DFT results

Crystal & Symmetry & Functional & ΔE$_{hull}$ [meV/atom] & Atomization energy per atom [eV/atom] & Density [g/cm^3] \\
\hline
Cs$_6$SrBr$_8$ & R$\bar{3}$ & r²SCAN+rVV10 & 35 & 3.34 & 3.91 \\